Simulation summary

Formula; Space group; System; Method; Result
tetragonal SrMnIrP2(100) slab; I-4m2; 3.9 Å thin film; PBEsol+DMFT; "largest lasting moment of a d shell in the paramagnet 3.572 μB; largest instantaneous moment of a d shell 3.708 μB"
tetragonal Cs2CaCl2I2; I4/mmm; -; PBEsol+D3(BJ); "hole mass (harmonic mean over directions) 1.019 m_e; shear modulus (Hill average) 6.67 GPa; Young's modulus (Hill average) 18.13 GPa; elastic constant C11 49.03 GPa; elastic constant C12 14.57 GPa"